formula & space group & system & functional & remark & result \\
\hline
FeCo6Ga3 & P2_1/m & ε = +3% along [100], all other strain components zero & HSE & - & total magnetic moment per atom 1.24 μB/atom \\
ordered Nb2Al0.5Ga0.5 & Cmmm & - & LDA & - & formation enthalpy -0.19 eV atom⁻¹ \\
GeSi4C2 & R3m & biaxially strained by +1.5% in the (0001) plane, cell otherwise fixed & PET-OMAD-S (machine-learned potential) & - & E_strain 5.019 meV atom⁻¹; half-trace of the in-plane stress tensor (compression negative) 3.605 GPa \\
NaSrTiNbO6 & F-43m & - & GGA-PBEsol & - & formation enthalpy -2.93 eV atom⁻¹ \\
C2As2F12N2Te4 & P2_1/c & P = 8 GPa & r2SCAN+rVV10 & - & electron band mass 0.67 m₀ \\
ordered Hf0.5Ti1.5CSe & P3m1 & - & RPA@r2SCAN & - & formation enthalpy -1.20 eV atom⁻¹ \\
SnNbSe4 & C2/m & - & r2SCAN+rVV10 & - & V/N 25.5 Å^3/atom \\
ordered CdS0.5Se0.5 & P4/mmm & - & AM05 & - & V/N 21.2 Å^3/atom \\
HfMnCoRh & F-43m & uniaxial [001] strain of +1% & MACE-MPA-0 (machine-learned potential) & - & E_strain 0.389 meV atom⁻¹; σ (uniaxial, tension positive) 0.820 GPa \\
ordered SrTe0.25Se0.75 & Imma & - & DD-r2SCANH & - & calculated E_gap 3.40 eV \\
ZnIn2SnO6 & R3 & - & HSE & - & lattice parameter a 5.398 Å; lattice constant c 14.38 Å; crystal density 7.001 g/cm3; average nearest-neighbor distance 2.054 Å \\
Ca2ScAgS4 & P2/m & - & GGA-PBEsol & - & crystal density 3.692 g/cm3; average nearest-neighbor distance 2.659 Å; lattice parameter a 6.591 Å; b-axis lattice constant 3.872 Å; lattice constant c 6.778 Å; cell angle beta (conventional cell) 110.1 ° \\
C4H6O2 & P2_1/c & P = 3 GPa & GW (G₀W₀@PBE) & - & calculated minimum direct band gap 8.258 eV \\
Ba2LuWO6 & P4/mmm & -2% uniaxial strain along [100] & GGA-PBEsol & - & near-Fermi-level density of states (DOS, window half-width ≈ 0.2 eV) 0.278 states/eV per atom; E_strain 5.701 meV atom⁻¹; σ (uniaxial, tension positive) -6.253 GPa \\
KHCl2 & P2_1/m & lattice parameters set to TlHCl2 values & rev-vdW-DF2 & - & bulk modulus K 7 GPa \\
V2CrRh9 & P4/mmm & on the lattice of V2CrCo9 & MACE-MPA-0 (machine-learned potential) & - & bulk modulus K 784 GPa \\
RbLiGeF6 & P312 & under biaxial strain of +2% in the (11-20) plane & PBEsol0 & - & threshold energy for strong absorption (10 per micrometer) 10.01 eV; R(589 nm) 2.041 %; refractive index n (λ = 589 nm) 1.333; extinction coefficient k at 589 nm 0.000; refractive index n (λ = 193 nm) 1.379; extinction coefficient k at 193 nm 0.000 \\
Rb4Te3Se & Pm & - & GGA-PBEsol & doubtful & electron band mass 0.69 m₀ \\
PbNiC2O6 & R-3m & - & HSE & - & highest spin magnetic moment among all atomic sites 1.772 μ_B \\
MgAs4O8 & P-1 & - & r²SCAN & - & 50th-percentile optical transition energy 7.274 eV \\
AgFe2SbTe4 & Ama2 & - & r²SCAN & not the ground state & formation enthalpy 0.05 eV atom⁻¹ \\
C16H11BrO & P2_1/c & - & rVV10 & - & hole eff. mass (directional harmonic avg.) 4.337 m₀ \\
C4H10 & P21/c & at 4 GPa & r2SCAN+D3(BJ) & doubtful & electron band mass 1.88 m₀ \\
Ga2B2N3Sb & R3m & - & GGA-PBEsol & - & near-Fermi-level density of states (DOS, window half-width ≈ 0.2 eV) 0.131 states/eV per atom \\